{"formula": "Si(100)-(2×1):Cl with one Cl on each dimer atom", "case": "etch step (*Si)SiCl3 + Cl(g) → *Si• + SiCl4(g) (Cl• breaking the last Si-Si back bond; once the site has reacted with 2 Cl2), cell area 1.18 nm²", "xc": "transition-state theory on r²SCAN+rVV10", "remark": "this method missed its lab check on barriers; includes the strain of a crowded layer; semilocal DFT tends to lower or remove radicals' barriers", "log10 of the unimolecular rate constant in s⁻¹ at 25 °C, adsorbed state to transition state": 5.1, "log10 of the unimolecular rate constant in s⁻¹ at 250 °C, adsorbed state to transition state": 8.2, "log10 of the unimolecular rate constant in s⁻¹ at 600 °C, adsorbed state to transition state": 9.9}
{"formula": "H-terminated Si(110) (except at the reaction site)", "case": "reaction Si2H5* + H* → SiH2* + SiH4(g) (elimination from an adsorbed fragment; the group's SiH3 leaves with the other site's H, and its Si atom bonds to that site) at two bonded surface atoms (Ge-Si2H5 and Ge-H), simulation cell of area 1.25 nm²", "xc": "transition-state theory on r²SCAN+rVV10", "remark": "not checked against measurements; a lower path may exist", "barrier-crossing rate constant at 400 °C expressed as log10(k/s⁻¹)": -5.7, "barrier-crossing rate constant at 600 °C expressed as log10(k/s⁻¹)": -1.2, "barrier-crossing rate constant at 800 °C expressed as log10(k/s⁻¹)": 1.7, "barrier-crossing rate constant at 1000 °C expressed as log10(k/s⁻¹)": 3.7}